Simulation summary

| Formula | Space group | Method | Volume [Å^3/atom] |
|---|---|---|---|
| monoclinic AcBaN4 | C2/m | r2SCAN | 17.2 |
| CaMg5Bi4 | P-3m1 | r2SCAN+rVV10 | 28.6 |